First-principles data

## RbNaHI (P4mm), -1% uniaxial strain along [001]
HSE06@PBE results
computed smallest direct gap: 4.594 eV

## HfNb5 (P2/m)
PET-OMat-S (machine-learned potential) results
remark: without LO-TO splitting
ω_max(Γ): 173 cm-1

## Mg3CdNi2Te6 (Pm)
SevenNet-l3i5 (machine-learned potential) results
softest optical mode frequency at q = 0 (negative if unstable): 26.63 cm-1

## RuNbO4 (Cmmm), +2.25% shear deformation between [100] and [010]
DFT (PBEsol) results
N(E) within ~0.2 eV of EF: 0.596 states/eV per atom
spin polarisation of the electronic states near the Fermi level: -43.17 %
largest local spin magnetic moment μ_spin: 0.577 Bohr magnetons

## Pd5In3 (Pbam), +1% biaxial strain parallel to (010), zero out-of-plane strain
DFT (PBE) results
⟨dNN⟩: 2.780 Å
minimum first-shell distance around Pd: 2.737 Å
longest Pd bond length in the first coordination shell: 3.405 Å

## inverse perovskite La3InN
PET-OMat-S (machine-learned potential) results
enthalpy of formation: -0.91 eV atom⁻¹

## Hg2ZnS3 (I-4m2)
DFT (PBEsol) results
volume per atom: 23.2 A^3/atom

## germanium monoselenide (GeSe), sheet, biaxial in-plane strain ε = +2%
DFT (PBE) results
remark: without LO-TO splitting
ω_max(Γ): 235 cm-1

## Zr3NbN4 (Cmmm), +1.12% shear strain between [001] and [010]
DFT (PBE) results
N(E) within ~0.2 eV of EF: 0.377 states/eV per atom

## In2TaVO8 (Amm2), uniaxially strained by -1.2% along [010]
DFT (PBE) results
computed smallest direct gap: 3.221 eV

## Y4As2Se3 (P-6m2)
MACE-MPA-0+D3(BJ) (machine-learned potential) results
G_Hill: 14.89 GPa
polycrystalline Young's modulus (Hill): 40.73 GPa
C11: 78.83 GPa
C12: 52.91 GPa
C13: 26.30 GPa
C33: 92.19 GPa

## Na2H4NiSe2O10 (P-1), +2% biaxial strain parallel to (100), zero out-of-plane strain
mBJ results
net magnetic moment μ: 0.11 Bohr magnetons per atom